Computed values

When K on Ga's site in beta-Ga2O3 (C2/m) (charge -1, spin 1/2, on the Ga site with 6 O at a mean 2.00 Å, about C1 symmetry, nucleus: Ga with 6 O at 1.95 to 2.08 Å, 2.08 Å from the atom with the most spin) is calculated with DFT-HSE06 (remark: this charge is never the stable one; the isotropic part lacks core polarization), the principal ⁶⁹Ga hyperfine value (smallest in size) is -32.4 MHz, the principal ⁶⁹Ga hyperfine value (middle in size) is -33.0 MHz and the principal ⁶⁹Ga hyperfine value (largest in size) is -33.8 MHz.

We ran DFT-HSE06 on a gold interstitial defect in wurtzite gallium mononitride (P6_3mc) (charge +2, spin 1/2, about Cs symmetry, nucleus: Ga with 4 N at 1.88 to 2.22 Å, 1 Au at 2.33 Å and 3 Ga at 2.57 to 2.73 Å, part of the defect, 3.54 Å from the atom with the most spin) (remark: the isotropic part lacks core polarization) and found that its principal ⁶⁹Ga hyperfine value (smallest in size) is -4.91 MHz, its principal ⁶⁹Ga hyperfine value (middle in size) is -6.75 MHz and its principal ⁶⁹Ga hyperfine value (largest in size) is -9.20 MHz.

We ran DFT-HSE06 on W on Ga's site in InGaZnO4 (P2/m) (Ga and Zn ordered in rows, charge +1, spin 1, about Cs symmetry, nucleus: Ga with 5 O at 1.86 to 2.17 Å, 3.36 Å from the atom with the most spin, mean of 2 alike) (remark: the isotropic part lacks core polarization) and found that its principal ⁶⁹Ga hyperfine value (smallest in size) is 12.8 MHz, its principal ⁶⁹Ga hyperfine value (middle in size) is 13.5 MHz and its principal ⁶⁹Ga hyperfine value (largest in size) is 14.9 MHz.

We ran DFT-HSE06 on Ga on In's site next to Mg on In's site in bixbyite In2O3 (Ia-3) (charge 0, spin 1/2, on the In site with 6 O at a mean 2.18 Å and the In site with 6 O at a mean 2.19 Å, about C1 symmetry, nucleus: Ga with 6 O at 2.00 to 2.15 Å, part of the defect, 2.15 Å from the atom with the most spin) (remark: a lower, rearranged state exists; the isotropic part lacks core polarization) and found that its principal ⁶⁹Ga hyperfine value (smallest in size) is -44.2 MHz, its principal ⁶⁹Ga hyperfine value (middle in size) is -45.4 MHz and its principal ⁶⁹Ga hyperfine value (largest in size) is -46.7 MHz.

We ran DFT-HSE06 on Ga on As's site next to S on As's site in zinc-blende GaAs (F-43m) (charge +1, spin 1, about Cs symmetry, nucleus: Ga with 3 As at 2.44 to 2.47 Å and 1 Ga at 2.52 Å, 2.52 Å from the atom with the most spin) (remark: the ground state is unsure; the isotropic part lacks core polarization) and found that its principal ⁶⁹Ga hyperfine value (smallest in size) is 96.5 MHz, its principal ⁶⁹Ga hyperfine value (middle in size) is 98.2 MHz and its principal ⁶⁹Ga hyperfine value (largest in size) is 172 MHz.

When palladium replacing gallium in 3C-gallium monophosphide (charge 0, spin 3/2, about Td symmetry, nucleus: Ga with 4 P at 2.36 Å, 6.67 Å from the atom with the most spin, mean of 12 alike) is calculated with DFT-HSE06 (remark: the ground state is unsure; the isotropic part lacks core polarization), the principal ⁶⁹Ga hyperfine value (smallest in size) is -2.24 MHz, the principal ⁶⁹Ga hyperfine value (middle in size) is -2.40 MHz and the principal ⁶⁹Ga hyperfine value (largest in size) is -2.57 MHz.

We ran DFT-HSE06 on the complex formed by gallium replacing aluminum and lanthanum replacing aluminum in α-aluminum(III) oxide (R-3c) (charge -1, spin 1/2, about C1 symmetry, nucleus: Ga with 5 O at 1.98 to 2.26 Å, part of the defect and with the most spin) (remark: this charge is never the stable one; the isotropic part lacks core polarization) and found that its principal ⁶⁹Ga hyperfine value (smallest in size) is 8620 MHz, its principal ⁶⁹Ga hyperfine value (middle in size) is 8622 MHz and its principal ⁶⁹Ga hyperfine value (largest in size) is 8653 MHz.